DFT results

VN (P-6m2, hexagonal), vacancy-mediated migration of Nb, on the V sublattice, in a pair with one V vacancy
functional: r2SCAN
Bader charge of Nb (in the lowest state): 1.87 e
magnetic moment of Nb (in the lowest state): 0 μB
relaxation volume (in the lowest state): 2.7 Å³
shortest Nb-N distance (in the lowest state): 2.08 Å

ZrB2 (P6/mmm, hexagonal), vacancy-mediated migration of Nb, on the Zr sublattice, in a pair with one Zr vacancy
functional: r2SCAN
Bader charge of Nb (in the lowest state): 1.37 e
magnetic moment of Nb (in the lowest state): 0 μB
relaxation volume (in the lowest state): -7.4 Å³
shortest Nb-B distance (in the lowest state): 2.52 Å
shortest Nb-Zr distance (in the lowest state): 3.15 Å